Ta4SnC2As (P-6m2) by rev-vdW-DF2 → volume per atom 15 Å³/atom
In₃Al₂GaSb₆ (P31m), biaxial ε∥ = -0.75%, (0001) plane by DFT-LDA → energy relative to the unstrained structure 1.199 meV/atom, average in-plane stress (σxx + σyy)/2 (tensile > 0) -0.846 GPa